Computed values

Task: estimate the RPBE ΔSCF on r2SCAN+rVV10 geometries result for a C atom (bonded to H, C and N, and to Ti of the surface; one of 2 alike) of intact adsorbed pyridine on pristine TiN(100) (areal coverage of 0.86 per square nanometer) (remark: not checked against measurements).
Answer: core-level C 1s binding-energy shift (relative to C bonded to H, N and C in gaseous pyridine, after adding the adsorbate-free surface's work function) -3.62 eV

Q: What does r2SCAN+rVV10 give for the reaction Hf* + 4 F* + 4 HBr(g) → Hf vacancy + HfBr4(g) + 4 HF(g) at a top Hf atom (originally bonded to 6 F) on (100) surface of HfF4 (1.52 nm² surface cell) (remark: this method missed its lab check on which materials etch)?
A: The ΔE_overall per atom removed is 4.40 eV.

Q: What does r2SCAN+rVV10 give for perovskite SrTiO3 with 4 Ca for Sr in 8 formula units (one quasi-random cell, (001) film at +3% biaxial strain, space group Pm, pseudocubic axes a ≤ b) (remark: not checked against measurements; the perovskite cell's tilts and polarity may come from its cation order; for one orientation of the dopants)?
A: The ⟨B–X–B⟩ angle (B = octahedral cation, X = bridging anion) is 159.5 °.

Q: What does PBE0-D3(BJ)//ωB97X-D3(BJ) give for the gas-phase dissociative electron attachment e⁻ + Ru(allyl)2(CO)2 → Ru(allyl)2(CO)⁻ + CO (remark: not checked against measurements)?
A: The thermodynamic threshold energy at 0 K is 0.88 eV.

Task: estimate the RPBE ΔSCF on r2SCAN+rVV10 geometries result for an O atom (bonded to Mo, and to Rh of the surface; one of 2 alike) of intact adsorbed MoO2Cl2 on uncovered (111) face of rhodium (areal coverage of 1.01 per square nanometer) (remark: its lab check passed, but had no case like this; at best metastable, as a reacted form is lower).
Answer: O 1s binding energy (referenced to the Fermi level, calibrated to one measured line) 529.96 eV

Task: estimate the scalar-relativistic Hartree-Fock result for a pair of neutral Co and Cu atoms in vacuum (lowest state found, referenced to the free atoms) (remark: not checked against measurements).
Answer: interatomic potential energy U(r) at r = 0.6 Å 629.7 eV, interatomic potential energy U(r) at r = 0.7 Å 360.5 eV, interatomic potential energy U(r) at r = 0.8 Å 220.4 eV, interatomic potential energy U(r) at r = 0.9 Å 135.6 eV, interatomic potential energy U(r) at r = 1 Å 84.37 eV and interatomic potential energy U(r) at r = 1.1 Å 54.36 eV

Q: What does DD-r2SCAN give for Pt on Si's site in zinc-blende SiGe (space group F-43m) (an ordered alloy, net spin 1 μB at charge -1 and 0 μB at charge -2) (remark: the same atoms are lower as another defect; the spin is unsure; such barriers missed their lab check, and real ones can be far lower)?
A: The classical activation energy for electron capture at charge -1, from the CC diagram is 0.02 eV, the Marcus electron-capture barrier, q = -1 is 0.03 eV and the non-radiative hole-capture barrier by Marcus theory, starting from charge state -2 is 1.76 eV.

Q: What does r2SCAN+rVV10 give for the band of the Ge-H stretch of GeH2 bonded to two Si (the higher in wavenumber of 2 such; one mode per cell) at the reacting site before the step H* + H* → H2(g) (with both atoms from the first of two neighbouring top atoms that aren't dimerised (SiH-H and GeH-H); each site atom also has an outer H) on Si(001)-(2×1) surface covered with adsorbed hydrogen (cell area 2.4 nm²)?
A: The harmonic wavenumber is 2122 cm⁻¹, the ν_anh (Morse estimate) is 2044 cm⁻¹ and the harmonic frequency with H replaced by D is 1512 cm⁻¹.